Simulation summary

At the r²SCAN+rVV10 level, a substitutional La atom occupying the Hf site at the (011) wall between head-to-tail 90° domains in polar orthorhombic HfO2 (Pca21) (twin law (a,b,c) → (a,c,b), defect of charge -1 at (0.5, 0.5, 0) in the nonpolar parent-phase cell, 1 defect/74 Å² of wall) (remark: not checked against measurements; the two domains differ here, though by symmetry they shouldn't; the periodic cell distorts the wall's potential step; the wall slides freely from some places; uncorrected for its images' field, which can attract the wall) shows a defect–domain-wall binding energy (positive = attractive) of 0.413 eV.

According to rev-vdW-DF2, Al adatom on free-standing O-doped 1H-TaS2 monolayer (one upper-face S replaced by O) (adsorption geometry, approach from the underside) has a Bader partial charge of aluminum of 1.49 e, a local magnetic moment on the Al atom from Hirshfeld partitioning of 0.57 Bohr magnetons, a net magnetic moment (spin) of 1.04 Bohr magnetons, a closest Al–S distance of 2.35 Å and a closest Al–Ta distance of 3.00 Å.

According to r²SCAN+rVV10//rev-vdW-DF2, the reaction Ru(cyclo[C(CHCH3)CHCHCHCH])(EtCp)* → Ru(EtCp)* + cyclo[C(CHCH3)CHCHCHCH]* on Al-terminated RuAl(100) (remark: the same calculation in rev-vdW-DF2 missed its lab check; a bond is so stretched that an adsorbate may be little more than its pieces) has a forward barrier Ea,fwd, referenced to the adsorbed reactant of 0.21 eV.

At the DFT (PBEsol) level, Os2Al3 (I4/mmm) (r2SCAN structure) shows an average Fermi velocity of 5.95 ×10⁵ m/s.

At the rev-vdW-DF2 level, SiF on the Si/Ti-terminated (0001) surface of Ti5Si3 (remark: the program warned about an electronic state) shows a closest Si(ads)–Ti(surf) contact of 2.46 Å, a shortest Si_ads–Si_surf distance of 2.50 Å and a length of the F–Si bond in the adsorbed state of 1.63 Å.

According to scalar-relativistic r²SCAN, a pair of neutral B and Ga atoms in vacuum (CM-frame energies, classical scattering off the repulsive wall of the lowest electronic state found) (remark: not checked against measurements) has a momentum transfer cross-section σmt at a collision energy of 100 eV of 2.01 Å², a momentum transfer cross-section σmt at a collision energy of 300 eV of 1.08 Å², a momentum transfer cross-section σmt at a collision energy of 1000 eV of 0.486 Å² and a momentum transfer cross-section σmt at a collision energy of 3000 eV of 0.193 Å².

At the r²SCAN+rVV10 level, a freestanding (010)-oriented ZrO2 thin film 8 cation layers thick, cut from the ferroelectric orthorhombic Pca2_1 phase (polar axis along c, 2 H2O adsorbed on each surface per 27 Å² cell) (remark: not checked against measurements) shows a bulk-referenced out-of-plane strain between cation planes 1 and 2 (labeled from the surface, two-face average) of -1.5 %, a bulk-referenced out-of-plane strain between cation planes 2 and 3 (labeled from the surface, two-face average) of 0.1 %, a bulk-referenced out-of-plane strain between cation planes 3 and 4 (labeled from the surface, two-face average) of -0.1 % and a bulk-referenced out-of-plane strain between cation planes 4 and 5 (labeled from the surface, two-face average) of 0.1 %.

According to r²SCAN-D4//ωB97X-D3(BJ), the gas-phase dissociation CuCl(PMe3) → CuCl + PMe3 (remark: not checked against measurements) has a BDE(0 K) of 2.62 eV.